DFT results

one Kr atom on free-standing pristine graphene, at the transition state for passing through / r2SCAN+rVV10 (remark: bonds of the sheet break open) / distance from the midplane of the sheet: 0.46 Å / atoms-in-molecules (Bader) charge of the krypton atom: 0.38 e / minimum interatomic distance d_min between guest krypton and the sheet's carbon: 1.90 Å / pore widening, taken as the average in-plane shift of the nearest atoms away from the guest: 0.19 Å / largest shift in position of a sheet atom: 2.74 Å / deformation energy E_def of the sheet: 15.39 eV